| compound | space group | method | remark | result |
|---|---|---|---|---|
| Ag1 Al4 Li3 O8 | No. 166 | AM05 | doubtful | directionally averaged hole effective mass (harmonic mean) 1.530 m0 |
| Ag2 Ge2 U1 | No. 139 | r²SCAN-L | - | DOS within ~0.2 eV of E_F 0.535 states/eV per atom; spin polarisation near the Fermi level 49.80 %; maximum local spin moment 2.624 μB |